Simulation summary

HF<sub>2</sub>⁻-induced rupture of the Ge–Ge bond in the model SiGe cluster Ge(SiH<sub>3</sub>)<sub>2</sub>(OH)-GeH<sub>3</sub> in water, 3 further explicit waters, etchant at 1 mol/L, direct path with no adduct / B3LYP-D4/C-PCM (remark: this method missed its lab check; ωB97M-V's barriers for Ge and SiGe are far above those from measured etch rates) / Gibbs energy rise at 25 °C (between the two points that set ωB97M-V's barrier) 150.1 kJ/mol
complex stacking fault on (1 1 1) with displacement vector 1/6[1 1 -2] in L12 Al3Li / RPBE (remark: not checked against measurements) / stacking fault energy 0.231 J/m²
Al (Fm-3m), Mn on one Al site paired with F displaced from the center of a second, vacant Al site, 108-site supercell, 4.40 Å apart, on lattice sites 4.88 Å apart, sharing 1 host neighbour, F beside 3 Al / r2SCAN / magnetic moment of Mn 3.29 μB / magnetic moment of F 0.00 μB
gas-phase electron-impact dissociative ionization TaO<sub>2</sub>(OH) + e⁻ → O⁺ + TaO(OH) + 2e⁻ / r2SCAN-D4//ωB97X-D3(BJ) (remark: not checked against measurements) / thermochemical threshold energy at 0 K 20.52 eV
F-for-O substitution in amorphous In-Ga oxide with 1 In to every 5 Ga, mean over 6 sites with 2 Ga around the defect's anion, Fermi level at the conduction band minimum, against ½F2 and ½O2 / HSE06 (remark: a learned potential made the glass; not checked against measurements; some of its traps are shallow in r2SCAN, and may ionise in a larger cell) / formation energy (charge -1) 0.99 eV
4H-SiC, magnesium-for-carbon substitution (MgC), 4H polytype, quasi-cubic (k) C site, charge +2, 2 unpaired electrons, Mg relaxed off the site / HSE06 (partly with r2SCAN force constants) + T-matrix (remark: not checked against measurements; the defect's scattering is probably a little low; a weak resonance can come from the cell's size; leaves out scattering by the defect's spin or reorientation; from a small supercell, whose images affect the defect strongly) / resonant phonon-scattering frequency 3.4 THz
substitutional Nb on the W site in freestanding 2H-WTe<sub>2</sub> monolayer / HSE06 (remark: such sites, shapes and spins missed their lab check) / net spin moment (charge +1) 0.0 μB / distance from the Nb atom to its nearest neighbour, Te (charge +1) 2.74 Å / Bader charge of the Nb atom (charge +1) 1.19 e / net spin moment (charge 0) 1 μB / distance from the Nb atom to its nearest neighbour, Te (charge 0) 2.74 Å / Bader charge of the Nb atom (charge 0) 1.19 e
wurtzite ZnO (P63mc), As on Zn's site, charge +1, atom: O with 1 As at 1.84 Å and 3 Zn at 2.07 to 2.13 Å, 1.8 Å from the defect / r2SCAN ΔSCF (remark: such values missed their lab check) / core-level O 1s binding-energy shift (relative to the perfect crystal) 1.42 eV / initial-state part of the O 1s shift (relative to the perfect crystal) 1.65 eV / final-state (screening) part of the O 1s shift (relative to the perfect crystal) -0.23 eV
amorphous oxide with a metal composition of In:Ga:Zn = 1:2:1, Ga atom (bonded to 5 O; to 4 O without the defect; 3.29 Å from the defect) at interstitial H (charge -1; as a hydroxyl; nearest metals In at 2.6 Å, Ga at 2.6 Å, In at 2.6 Å, Ga at 2.9 Å and Ga at 3.3 Å) / r2SCAN (remark: such values missed their lab check; a learned potential made the glass; metals trap two of the electrons, and in HSE06 such forms are almost never as stable as charge +1; includes a lasting rearrangement of the glass) / quadrupole coupling C_Q of ⁷¹Ga -13.8 MHz / field-gradient asymmetry η 0.50
Ir/TaN/Ir via interface, fcc Ir(111) on both sides, with 3 atomic planes of Ta-terminated rock-salt TaN(111), listed from the bottom up, matched at 4:3:4 surface cells, strained by up to 0.7%, each crystal's close-packed rows turned from the last one's by 30° then 30°, the two leads aligned / LAK + Landauer transport (remark: the same calculation in r2SCAN missed its lab check on sharp joins of pure metals; an idealized interface) / specific resistance 0.950 fΩ m² / mean electron reflection probability 63.8 % / Landauer conductance per area 0.6710 ×10¹⁵ S/m²
wurtzite GaN with Yb on 8.33% of the cation sites, stress-free, one quasi-random Ga44Yb4N48 cell / PBEsol (remark: not checked against measurements) / longitudinal sound speed along c at open circuit 7.11 km/s
gas-phase dissociation AlH(NMe2)2⁺ → AlH(NMe2) + NMe2⁺ / ωB97M-V//ωB97X-D3(BJ) (remark: not checked against measurements; a ground state's spin is unsure; the ion is taken intact, though it has a lower isomer) / dissociation energy at 0 K 5.09 eV
amorphous oxide with a metal composition of In:Ga:Zn = 1:3:2, Ga atom (with a share of the trapped electrons; neighbours O at 1.89, 1.91, 2.04 and 2.10 Å; nearest metal Ga at 2.45 Å; 2.42 Å from the defect) at interstitial H (charge -1; as a hydroxyl; nearest metals Ga at 2.4 Å, Zn at 2.7 Å, Ga at 2.9 Å, In at 3.1 Å and In at 3.2 Å) / HSE06 ΔSCF on r2SCAN geometries (remark: not checked against measurements; a learned potential made the glass; metals trap two of the electrons, and in HSE06 such forms are almost never as stable as charge +1; includes a lasting rearrangement of the glass; without the cell's charged background, about 0.2 eV higher per unit of positive charge) / core-level Ga 2p binding-energy shift (relative to its element's mean in the defect-free film) -0.39 eV
GaP (F-43m), Zn substituting for Ga at the (111) coherent twin boundary, a rotation twin, charge -1 / r2SCAN (VASP) / Bader charge of Zn (on the site nearest the fault plane) 0.6 e / shortest Zn-P distance (on the site nearest the fault plane) 2.353 Å / displacement of Zn off its site (on the site nearest the fault plane) 0.01 Å / Bader charge of Zn (far from the fault) 0.6 e / shortest Zn-P distance (far from the fault) 2.350 Å / displacement of Zn off its site (far from the fault) 0.02 Å
rutile SnO<sub>2</sub>, tungsten at an interstitial site (W<sub>i</sub>) / r2SCAN / Bader charge of the W atom (defect charge +4) 2.57 e / Bader charge of the W atom (defect charge +3) 2.30 e
bare Ru(0001), isopropoxodimethylaluminium adsorbed on a full inhibitor layer of acetylacetone (enol) (bound by Hacac → C5H7O2* + ½ H2; 2.5 per nm²), 1.57 nm² cell / transition-state theory on optB88-vdW//r2SCAN+rVV10 (remark: not checked against measurements; with estimated vibrations) / Arrhenius activation energy of molecular desorption (250 °C) 1.49 eV / log10 of the rate constant of molecular desorption in s⁻¹ (150 °C) 1.9 / log10 of the rate constant of molecular desorption in s⁻¹ (250 °C) 5.3 / log10 of the rate constant of molecular desorption in s⁻¹ (350 °C) 7.6